According to LDA, Ge6SeTe5 (Cm) ((001) biaxial strain, ε = -2%) (remark: doubtful: the gap is so narrow that the bands may be inverted) has a hole mass (harmonic mean over directions) of 0.145 m_e.
At the PBE level, SnGe2O6 (C222) (remark: doubtful) shows a hole mass (harmonic mean over directions) of 3.733 m_e.